Formula	Symmetry	Case	experimental value	Method	Result
Y2AlS	Cmcm	-	-	isotropic Eliashberg theory in PBEsol	superconducting transition temperature from isotropic Eliashberg theory 0.2 K
cubic MgAl₂	Fd3̄m	spin-orbit: if heavy	-	isotropic Eliashberg theory in r2SCAN	superconducting transition temperature from isotropic Eliashberg theory 0.6 K
orthorhombic Ba₃Pd₆In₅	Immm	-	-	isotropic Eliashberg theory in r2SCAN	superconducting transition temperature from isotropic Eliashberg theory 0.8 K
trigonal La₆TcCo	P3̄1m	-	-	isotropic Eliashberg theory in r2SCAN	superconducting transition temperature from isotropic Eliashberg theory 3.2 K
rhombohedral Zr₂CN	R3̄m	-	-	isotropic Eliashberg theory in PBEsol	superconducting transition temperature from isotropic Eliashberg theory 1.5 K
A15 Nb₃Si	Pm3̄n	-	superconducting temperature 19 K (A15, highest reported, composition may deviate from 3:1)	isotropic Eliashberg theory in r2SCAN	superconducting transition temperature from isotropic Eliashberg theory 25.1 K
cubic ZrRu₃C	Pm3̄m	-	-	isotropic Eliashberg theory in r2SCAN	superconducting transition temperature from isotropic Eliashberg theory 0.0 K
orthorhombic Sc₃As₂Se	Immm	-	-	isotropic Eliashberg theory in r2SCAN	superconducting transition temperature from isotropic Eliashberg theory 0.0 K
rock-salt LaS	-	-	superconducting temperature 0.87 K (NaCl type)	isotropic Eliashberg theory in r2SCAN	superconducting transition temperature from isotropic Eliashberg theory 0.3 K
orthorhombic V₄C₃	Cmmm	-	-	isotropic Eliashberg theory in r2SCAN	superconducting transition temperature from isotropic Eliashberg theory 2.4 K
monoclinic Sr₂ZnAl₃	Cm	-	-	isotropic Eliashberg theory in r2SCAN	superconducting transition temperature from isotropic Eliashberg theory 0.0 K
rhombohedral Sc₂SeS	R3̄m	spin-orbit: if heavy	-	isotropic Eliashberg theory in r2SCAN	superconducting transition temperature from isotropic Eliashberg theory 1.2 K
orthorhombic Mg₂TiIn₄	Cmmm	-	-	isotropic Eliashberg theory in PBEsol	superconducting transition temperature from isotropic Eliashberg theory 1.4 K
rhombohedral CaY₃In₄	R3̄m	-	-	isotropic Eliashberg theory in r2SCAN	superconducting transition temperature from isotropic Eliashberg theory 0.2 K
monoclinic Ti₂Mo₂C₃	C2/m	-	-	isotropic Eliashberg theory in r2SCAN	superconducting transition temperature from isotropic Eliashberg theory 0.2 K
orthorhombic TaGe	Pnma	-	-	isotropic Eliashberg theory in PBEsol	superconducting transition temperature from isotropic Eliashberg theory 9.0 K
NaSc2S3	P63/mmc	-	-	isotropic Eliashberg theory in r2SCAN	superconducting transition temperature from isotropic Eliashberg theory 0.2 K
HfTcB2	Pnma	-	-	isotropic Eliashberg theory in r2SCAN	superconducting transition temperature from isotropic Eliashberg theory 1.0 K
tetragonal Zr₄Ga₅	I4/mmm	-	-	isotropic Eliashberg theory in r2SCAN	superconducting transition temperature from isotropic Eliashberg theory 0.6 K
WCoB	Pnma	-	-	isotropic Eliashberg theory in PBEsol	superconducting transition temperature from isotropic Eliashberg theory 0.0 K
hexagonal ZrNbGa	P6₃/mmc	spin-orbit: if heavy	-	isotropic Eliashberg theory in r2SCAN	superconducting transition temperature from isotropic Eliashberg theory 0.0 K
trigonal Ga₂S	P3̄m1	-	-	isotropic Eliashberg theory in r2SCAN	superconducting transition temperature from isotropic Eliashberg theory 6.7 K
hexagonal BaIn₅	P6/mmm	-	-	isotropic Eliashberg theory in r2SCAN	superconducting transition temperature from isotropic Eliashberg theory 4.9 K
monoclinic Sc₈C₂N₃	C2/m	-	-	isotropic Eliashberg theory in r2SCAN	superconducting transition temperature from isotropic Eliashberg theory 0.0 K
MgPd2In3	P-4m2	spin-orbit: if heavy	-	isotropic Eliashberg theory in r2SCAN	superconducting transition temperature from isotropic Eliashberg theory 0.0 K
orthorhombic MgZr₈	Cmcm	spin-orbit: if heavy	-	isotropic Eliashberg theory in r2SCAN	superconducting transition temperature from isotropic Eliashberg theory 2.0 K
tetragonal NdRhGe₃	I4mm	-	-	isotropic Eliashberg theory in r2SCAN	superconducting transition temperature from isotropic Eliashberg theory 0.4 K
Y3In5	Cmcm	-	-	isotropic Eliashberg theory in PBEsol	superconducting transition temperature from isotropic Eliashberg theory 0.0 K
orthorhombic Sc₄Se₃S	Cmmm	-	-	isotropic Eliashberg theory in r2SCAN	superconducting transition temperature from isotropic Eliashberg theory 1.9 K
Th3C2O	Immm	-	-	isotropic Eliashberg theory in PBEsol	superconducting transition temperature from isotropic Eliashberg theory 2.1 K
hexagonal Sc₃GaN₂	P6₃/mmc	-	-	isotropic Eliashberg theory in PBEsol	superconducting transition temperature from isotropic Eliashberg theory 2.4 K
HfZrN2	R-3m	spin-orbit: if heavy	-	Eliashberg theory (on r2SCAN's linear response, with PBEsol's spin-orbit correction)	superconducting transition temperature from isotropic Eliashberg theory 12.7 K; superconducting transition temperature from anisotropic Eliashberg theory in r2SCAN, including any correction for spin-orbit coupling 13.5 K; electron-phonon coupling parameter λ_el-ph 0.87; ω_log (r2SCAN, with any SOC correction) 25.8 meV; linear specific heat coefficient γ_el (r2SCAN, incl. any SOC correction) 5.48 mJ/(mol K²); clean-limit London penetration depth (r2SCAN, with any spin-orbit correction) 35 nm